Calculations on Cu₅Pt [P4/mmm] with DFT (r2SCAN) yield a formation energy of -0.1 eV atom⁻¹.
Calculations on Rb4KH5 [R-3m] with DFT-PBEsol yield a formation energy of -0.2 eV atom⁻¹.
Calculations on Nb5CoRu5Pt [Imm2] with hybrid DFT (HSE06) yield a formation energy of -0.3 eV atom⁻¹.
Calculations on Al₅NiPtBa [Imm2] with BEEF-vdW yield a formation energy of -0.6 eV atom⁻¹.
With SevenNet-0 (machine-learned potential), we obtain for Li₂TeF₆ [P3̄1c] a formation energy of -2.4 eV atom⁻¹.
Calculations on In₄KRb₃As₄H₄ [R3m] with PET-OMAD-S (machine-learned potential) yield a formation energy of -0.3 eV atom⁻¹.
With DFT (LDA), we obtain for ZrNiAuSi2 [I-4m2] a formation energy of -0.6 eV atom⁻¹.
Calculations on Hg₃Cd₃Mg₂Se₂Te₆ [P1] with hybrid DFT (HSE06) yield a formation energy of -0.6 eV atom⁻¹.
Calculations on CaYAg2Sn2 [P-3m1] with hybrid DFT (HSE06) yield a formation energy of -0.6 eV atom⁻¹.
Calculations on Co3Cu [P-6m2] with DFT (r2SCAN) (remark: doubtful: it includes the strain energy of another functional's geometry) yield a formation energy of 0.1 eV atom⁻¹.
Calculations on BaPbNCl [Pmm2] with rVV10 yield a formation energy of -0.7 eV atom⁻¹.
Calculations on In₉Cu₃SrBa₂ [Fmm2] with hybrid DFT (HSE06) (remark: doubtful: it includes the strain energy of another functional's geometry) yield a formation energy of -0.4 eV atom⁻¹.
With N12, we obtain for ordered In₀.₅Sc₀.₅N [P3m1] a formation energy of -0.6 eV atom⁻¹.
With PBEsol+SOC, we obtain for YAu2Al2 [I4/mmm] a formation energy of -0.8 eV atom⁻¹.
Calculations on Al₆Ti₅ [Cmmm] with DFT (r2SCAN) yield a formation energy of -0.4 eV atom⁻¹.
With MS-B86bl, we obtain for TiScPbBaO₆ [F4̄3m] (remark: doubtful) a formation energy of -2.5 eV atom⁻¹.